Au2WS4 [P222] / PET-MAD-S 1.6 (machine-learned potential) (remark: doubtful: it includes the strain energy of another functional's geometry) / energy relative to the P-42m order 57.98 meV/atom